Simulation summary

Q: What does r²SCAN give for PtMgTeO6 (No. 102)?
A: The volume per atom is 10.9 Å³/atom.

Task: estimate the r²SCAN result for SrMgAgGa2 (Imm2).
Answer: electronic DOS at the Fermi energy 0.42 per eV per atom

Task: estimate the r2SCAN shifted to the HSE06 gap result for Ir2SrAs2 (No. 154).
Answer: ordinary index no at 589 nm (E ⊥ c) 4.66 and refractive index n in the crystallographic c direction at λ = 589 nm 3.35

Q: What does r2SCAN+rVV10 shifted to the HSE06 gap give for cadmium iodide (CdI2) (No. 166)?
A: The threshold energy for direct absorption of 1 per micrometer is 3.65 eV, the calculated absorption onset relative to the band gap is 0.39 eV, the threshold energy for direct absorption of 10 per micrometer is 3.98 eV, the α_dir(589 nm) is 0.00 per μm and the ideal PCE at 0.5 μm absorber thickness (direct transitions only) is 0.7 %.

Task: estimate the r²SCAN result for ZnNi6W (No. 123).
Answer: bulk modulus B 228 GPa

Task: estimate the r²SCAN result for the 193Ir Mössbauer spectrum of La4Ir2In5 (P2/m).
Answer: Ir isomer shift δ (vs. Ir metal) 1.94 mm/s

Q: What does r2SCAN+rVV10 give for PtBi12Cl12 (No. 1)?
A: The average Bi Bader charge is 0.76 e, the average Pt Bader charge is -1.18 e and the average Cl Bader charge is -0.66 e.

Task: estimate the r²SCAN result for Ti3U2Si4 (No. 14).
Answer: stiffness coefficient c46 -7.2 GPa

Task: estimate the r2SCAN+U result for Cu3MgV4O14 (P1).
Answer: energy above the convex hull 3 meV atom⁻¹ and mass per unit volume 3.63 g/cm³

Q: What does r²SCAN give for Ta10Ge6C (P-31m)?
A: The Fermi-level DOS projected onto Ta 5d orbitals (per eV per Ta atom) is 0.68, the Fermi-level DOS projected onto Ge 4s orbitals (per eV per Ge atom) is 0.019, the Fermi-level DOS projected onto Ge 4p orbitals (per eV per Ge atom) is 0.11 and the Fermi-level DOS projected onto C 2p orbitals (per eV per C atom) is 0.067.

Task: estimate the r2SCAN+rVV10 result for ScTlTe2 (No. 166).
Answer: bulk modulus B 39 GPa

Task: estimate the r²SCAN result for Nd2Co7B3 (P6/mmm).
Answer: average Nd Bader charge 1.41 e, average Co Bader charge -0.19 e and average B Bader charge -0.51 e

Q: What does HSE06 give for yttrium orthovanadate (YVO4) (No. 63)?
A: The calculated band gap is 4.88 eV.
In the lab, YVO4 (I41/amd) shows a band gap of 3.8 eV.

Task: estimate the r²SCAN result for MgAu4 (I4/m).
Answer: number of 5d electrons per gold atom in filled states 9.8 and DOS-weighted average of E − EF over occupied Au 5d states -4.56 eV

Task: estimate the r²SCAN result for AgPO3 (Pnma).
Answer: stiffness coefficient c44 0.8 GPa, stiffness coefficient c55 25.1 GPa and stiffness coefficient c66 3.8 GPa

Q: What does r²SCAN give for Rh4MnCr3 (No. 139)?
A: The Drude plasma energy ħΩ_p is 4.89 eV, the Fermi velocity vF (rms) is 3.51 ×10⁵ m/s, the ρ·λ is 8.06 ×10⁻¹⁶ Ω m², the minimum plasma frequency is 4.25 eV, the max. plasma freq. is 5.17 eV and the best-axis ρλ is 7.25 ×10⁻¹⁶ Ω m².